DFT results

compound & symmetry & case & method & remark & substitution energy [eV] \\
\hline
Cu2CdSiS3Te & Cm & P substituting for S (site 1 of 2), 1 in 12 & MACE-MPA-0 (machine-learned potential) & - & 0.82 \\
BaMgPt2In & I-4m2 & cadmium on the indium site, substitution level 1/5 & PBEsol & - & 0.41 \\
anti-CdI2-type Ti2O & P-3m1 & arsenic on the titanium site, substitution level 1/18 & HSE06 & - & 1.37 \\
LaPd4Se2 & P42/mnm & barium on the lanthanum site, substitution level 1/4 & PBEsol & - & 0.81 \\
Ti3Pt2Ga & P4/mmm & mercury on the gallium site, substitution level 1/4 & PBEsol & - & 0.97 \\
monoclinic Y2O3 & - & silicon on the oxygen site (site 3 of 5), substitution level 1/27 & MS0 & doubtful: it includes the strain energy of another functional's geometry & 10.65 \\
ZrGe2N4 & R3m & Al substituting for Ge (3-fold site), 1 in 8 & PET-OMat-S (machine-learned potential) & - & -1.37 \\
chalcopyrite AgGaTe2 & - & mercury on the gallium site, substitution level 1/8 & PBEsol & - & 0.85 \\
Cu5ZnO8 & I-4m2 & cadmium on the copper site (4-fold site), substitution level 1/10 & mBEEF & doubtful: it includes the strain energy of another functional's geometry & -1.04 \\
Nb2AlC MAX phase & P63/mmc & Au substituting for Nb, 1 in 16 & r2SCAN+rVV10 & - & 3.12 \\
TiCoGe & P31m & molybdenum on the germanium site (next to 3 Co and 6 Ti), substitution level 1/9 & LDA & doubtful: it includes the strain energy of another functional's geometry & 2.71 \\
Ti4Al3 & Cmmm & zinc on the aluminum site, substitution level 1/12 & TM & doubtful: it includes the strain energy of another functional's geometry & 0.27 \\
TiPd7 & C2/m & gold on the palladium site (next to 12 Pd), substitution level 1/28 & MACE-MPA-0 (machine-learned potential) & - & -0.17 \\
Rb2AcLaS4 & P2/m & iodine on the sulfur site (next to 2 Ac, 1 La and 3 Rb), substitution level 1/16 & r2SCAN-L & doubtful: it includes the strain energy of another functional's geometry & 1.91 \\
SrAg2Al5 & Immm & cadmium on the silver site, substitution level 1/8 & PET-OMat-S (machine-learned potential) & - & 0.64 \\
Ca2CdBi2 & Cmc21 & Zn substituting for Cd, 1 in 6 & r2SCAN+SOC & doubtful: it includes the strain energy of another functional's geometry & 0.15 \\
NH4At & P-43m & arsenic on the nitrogen site, substitution level 1/8 & PBEsol & - & 3.21 \\
Cs3LaI6 & P42/m & selenium on the iodine site (5-fold site), substitution level 1/24 & r²SCAN & - & 2.05 \\
Bi2CuO4 & I4/mmm & gold on the copper site, substitution level 1/5 & PBEsol & - & 1.05 \\
In4N2PAs & P3m1 & tellurium on the phosphorus site, substitution level 1/4 & optB86b-vdW & doubtful: it includes the strain energy of another functional's geometry & 0.61 \\
alpha-cristobalite GeO2 & P41212 & indium on the germanium site, substitution level 1/8 & PET-OMat-S+D3(BJ) (machine-learned potential) & - & 3.22 \\
Ga5AlAs5Sb & Cm & sulfur on the antimony site, substitution level 1/4 & r²SCAN & doubtful & -0.41 \\
half-Heusler LuPtSb & F-43m & lead on the antimony site, substitution level 1/8 & r2SCAN+SOC & - & 0.91 \\
In4Ga2PAs5 & C2 & lead on the indium site (next to 3 As and 1 P), substitution level 1/12 & HSE06 & doubtful: it includes the strain energy of another functional's geometry & 1.60 \\
K2PtTe2 & C2/m & antimony on the tellurium site, substitution level 1/14 & r²SCAN & - & 1.27 \\
4H-SnS2 & - & lithium on the tin site, substitution level 1/8 & rVV10 & - & 1.97 \\
D019 MoCo3 & P63/mmc & gallium on the cobalt site, substitution level 1/18 & r2SCAN-L & doubtful: it includes the strain energy of another functional's geometry & 0.12 \\
A15 Mo3Pt & Pm-3n & lithium on the molybdenum site, substitution level 1/24 & optPBE-vdW & - & 0.57 \\
Ga5Al3P5As3 & Pm & oxygen on the phosphorus site (site 5 of 5), substitution level 1/10 & HSE06 & doubtful: it includes the strain energy of another functional's geometry & -0.91 \\
BeAs2 & C2/c & antimony on the arsenic site (site 2 of 5), substitution level 1/16 & PBEsol & - & 0.44 \\
In3GaAl2N6 & C2 & zinc on the aluminum site, substitution level 1/8 & HSE06 & doubtful: it includes the strain energy of another functional's geometry & 4.99 \\
Ca3CoIn3Sn2 & P-62m & Cd substituting for Sn, 1 in 6 & HSE06 & - & 0.48 \\